ordered Hf0.5Zr0.5NbN2 [No. 2], O_N (next to 1 Hf, 3 Nb and 2 Zr), 1 of 16 replaced by DFT-r2SCAN (remark: doubtful: the cells may differ in a second way, such as a distortion that only some of them made, so their differences needn't come from the stated change) -> mean distance from the doped site to its 6 nearest neighbours 2.379 Å
Fe3O4 [Amm2], Ni substituting for Fe (site 1 of 2), 1 in 18 by DFT-r2SCAN (remark: doubtful: the cells may differ in a second way, such as a distortion that only some of them made, so their differences needn't come from the stated change) -> mean distance from the doped site to its 6 nearest neighbours 2.133 Å
Hf5ZrTi2N4 [P1], F substituting for N (next to 3 Hf, 2 Ti and 1 Zr), 1 in 12 by DFT-r2SCAN -> mean distance from the doped site to its 6 nearest neighbours 2.291 Å, change in volume per atom 0.798 %
Sc4Sb3Se [No. 65], Nb_Sb (site 1 of 2), 1 of 12 replaced by DFT-r2SCAN -> mean distance from the doped site to its 6 nearest neighbours 2.858 Å, change in volume per atom 0.332 %
Ag3PSe4 [No. 31], Sb_Ag (site 1 of 2), 1 of 12 replaced by DFT-r2SCAN -> mean distance from the doped site to its 6 nearest neighbours 2.970 Å, change in volume per atom 2.509 %
Nb2W2Mo3C7 [P3m1], Ag substituting for Mo (site 2 of 3), 16.7% Ag by DFT-r2SCAN (remark: doubtful: the cells may differ in a second way, such as a distortion that only some of them made, so their differences needn't come from the stated change) -> mean distance from the doped site to its 6 nearest neighbours 2.483 Å
Tl3TeO3F3 [No. 146], In_Tl (next to 3 F and 3 O), 1 of 9 replaced by DFT-r2SCAN -> mean distance from the doped site to its 6 nearest neighbours 2.320 Å, change in volume per atom -5.446 %
FeZnSn2O6 [No. 146], Ga_Fe, 1 of 4 replaced by DFT-r2SCAN -> mean distance from the doped site to its 6 nearest neighbours 2.058 Å
KBa2O6I [No. 148], Cs_K, 1 of 4 replaced by DFT-r2SCAN -> mean distance from the doped site to its 6 nearest neighbours 2.912 Å, change in volume per atom 3.779 %
thortveitite-type In2Si2O7, Te_In, 1 of 10 replaced by DFT-r2SCAN (remark: doubtful: a missing or small moment may come from starting with too little spin, or none) -> mean distance from the doped site to its 6 nearest neighbours 2.364 Å
Pb4CdTe5 [C2/m], Bi substituting for Pb (site 2 of 2), 1 in 12 by DFT-PBEsol -> mean distance from the doped site to its 6 nearest neighbours 3.155 Å, change in volume per atom 0.058 %
Ta4WTiC6 [P3m1], Nb substituting for Ta (site 2 of 4), 1 in 16 by DFT-r2SCAN -> mean distance from the doped site to its 6 nearest neighbours 2.232 Å